Simulation summary

gas-phase dissociation Al(iPr)Cl2⁺ → Al(iPr)Cl + Cl⁺ by ωB97M-V//ωB97X-D3(BJ) (remark: not checked against measurements) -> dissociation energy at 0 K 9.11 eV
gas-phase dissociation TaCl4(acac)⁺ → TaCl4⁺ + acac, acac: acetylacetonato by ωB97M-V//ωB97X-D3(BJ) (remark: not checked against measurements) -> dissociation energy at 0 K 2.56 eV
unimolecular decomposition MoO₂H₂⁻ → O⁻ + Mo(O)H₂ in vacuum by ωB97M-V//ωB97X-D3(BJ) (remark: not checked against measurements; unsure, as CCSD(T) disagrees) -> dissociation energy at 0 K 7.26 eV
gas-phase reaction TaF₂⁻ → TaF⁻ + F by ωB97M-V//ωB97X-D3(BJ) (remark: not checked against measurements; a ground state's spin is unsure) -> dissociation energy at 0 K 7.35 eV
the gas-phase dissociation MoCp(OMe)2⁺ → Mo(OMe)2 + Cp⁺ by ωB97M-V//ωB97X-D3(BJ) (remark: not checked against measurements; a ground state's spin is unsure) -> dissociation energy at 0 K 6.20 eV
dissociation of gaseous MoO₂Cl(OH)⁺ into MoOCl(OH) and O⁺ by ωB97M-V//ωB97X-D3(BJ) (remark: not checked against measurements) -> dissociation energy at 0 K 8.51 eV
gas-phase reaction RuO₃F₂⁻ → RuO₂F₂⁻ + O by ωB97M-V//ωB97X-D3(BJ) (remark: not checked against measurements; unsure, as CCSD(T) disagrees; spin-contaminated) -> dissociation energy at 0 K 2.99 eV
Ru(CO)₄(PH₃)⁻(g) → Ru(CO)₄⁻(g) + PH₃(g) by ωB97M-V//ωB97X-D3(BJ) (remark: not checked against measurements; the ion is at best metastable) -> dissociation energy at 0 K -0.20 eV
gas-phase dissociation Cu(acac)(CO)⁻ → Cu(CO)⁻ (as loosely held pieces) + acac, acac: acetylacetonato by ωB97M-V//ωB97X-D3(BJ) (remark: not checked against measurements; a ground state's spin is unsure; the ion is at best metastable) -> dissociation energy at 0 K 3.62 eV
the gas-phase dissociation ZnEtI⁻ → ZnI⁻ + C2H5 by ωB97M-V//ωB97X-D3(BJ) (remark: not checked against measurements) -> dissociation energy at 0 K 0.91 eV
fragmentation of gaseous ReO₂(NH₂)⁺ to ReO(NH₂)⁺ and a neutral O atom by ωB97M-V//ωB97X-D3(BJ) (remark: not checked against measurements) -> dissociation energy at 0 K 6.05 eV
dissociation of gaseous WCl(NH₂)⁺ into W(NH₂) and Cl⁺ by ωB97M-V//ωB97X-D3(BJ) (remark: not checked against measurements; a ground state's spin is unsure) -> dissociation energy at 0 K 10.21 eV